Simulation summary

r2SCAN meta-GGA predicts that triclinic ordered Ta₀.₅Nb₀.₅W₅ (P1̄, No. 2) has a mass per unit volume of 18.05 g/cc, an average distance from each atom to its closest neighbor of 2.742 Å, an a of 5.289 Å, a b-axis length of 6.365 Å, a lattice parameter c of 6.949 Å and an average distance from Ta to its 8 nearest neighbors of 2.779 Å.